At the MACE-MPA-0 (machine-learned potential) level, WVTi3N5 in R3m, rhombohedral shows a formation energy from the elements of -1.28 eV per atom.
According to r²SCAN, FeCoSe3 in Cmc21 has a formation energy from the elements of -0.23 eV per atom.
According to PBEsol, LiRuS3 in R-3 has a formation energy from the elements of -0.51 eV per atom.
At the PET-OMat-S (machine-learned potential) level, AlCoRuNb in F-43m, cubic shows a formation energy from the elements of -0.46 eV per atom.
At the r²SCAN level, Ni9Fe2Si in P4/mmm, tetragonal shows a formation energy from the elements of -0.22 eV per atom.
According to HSE06, Hf2InC MAX phase in P63/mmc (remark: doubtful: it includes the strain energy of another functional's geometry) has a formation energy from the elements of -0.86 eV per atom.
At the MS-B86bl level, AlWGe in I4mm, tetragonal shows a formation energy from the elements of -0.07 eV per atom.
At the r2SCAN+rVV10 level, Pt3Pd3Si8 in P2/m, monoclinic (remark: doubtful: it includes the strain energy of another functional's geometry) shows a formation energy from the elements of -0.41 eV per atom.